Computed values

formula & symmetry & functional & formation energy per atom [eV/atom] \\
\hline
Rb$_2$Ag$_2$ThS$_4$ & No. 12 & r2SCAN+rVV10 & -1.38 \\
IrZnSr$_2$O$_6$ & P-1, No. 2 & r²SCAN & -2.01 \\